Simulation summary

Zn₆HfO₈ (space group Fm3̄m, #225) | HISS | volume: 10.6 Å³ per atom
Au3Al (space group P-6m2) | MACE-MPA-0 (machine-learned potential) | volume: 17.9 Å³ per atom
rock-salt GaTe, uniaxial [111] strain of -3% | PET-OMat-S (machine-learned potential) | energy relative to the unstrained cell: 3.981 meV/atom | uniaxial stress, positive in tension: -1.524 GPa
Zn₃Se₂Te (space group Imm2, #44), ε_biax = +3% in the (001) plane, all other strains zero | r2SCAN | static dielectric constant: 11.0
Ta₃B₂ (space group P4/mbm, #127) | PBEsol | formation energy: -0.71 eV per atom
K₂TlPO₄ (space group Imm2, #44) | mTASK | calculated smallest direct gap: 6.176 eV
Zn3CdS4 (space group Amm2) | HSE06 (remark: without LO-TO splitting) | highest zone-center phonon frequency: 346 cm⁻¹
Bi2CrAlO6 (space group R3), on the lattice of Bi2CrGaO6 | r2SCAN | lowest optical phonon at the zone centre (negative if imaginary): 72.84 cm⁻¹
Ge₂SnTe₂S₂ (space group Cm, #8) | rev-vdW-DF2 | bulk modulus: 33 GPa
Mn₂N (space group P6₃/mmc, #194) | HISS (remark: without LO-TO splitting) | highest zone-center phonon frequency: 662 cm⁻¹
Mg₂SeTe (space group R3m, #160) | HSE06 | calculated band gap: 2.60 eV
ZrTi2TaGe2 (space group P4mm) | PET-OMat-S (machine-learned potential) (remark: without LO-TO splitting) | highest zone-center phonon frequency: 336 cm⁻¹
Rb₂ZnCdOSe₂ (space group Cm, #8) | HSE06 | calculated band gap: 2.67 eV
Cs2PdClBr3 (space group Amm2) | PBEsol (remark: without LO-TO splitting) | highest zone-center phonon frequency: 304 cm⁻¹
ScGaAl₂N₄ (space group Cmmm, #65), -1% equibiaxial strain in (100) | B3PW91 | calculated smallest direct gap: 3.881 eV
ZrNb₂Si₂C₅ (space group P3m1, #156) | HSEsol | calculated band gap: 0.00 eV